First-principles data

| formula | symmetry | system | method | adsorption energy of N by RPBE [eV] |
|---|---|---|---|---|
| orthorhombic Y5Sb4Se | Immm | - | RPBE | 0.47 |
| orthorhombic Ca4Zn3Si | Pmm2 | (001) surface plane | RPBE | -0.73 |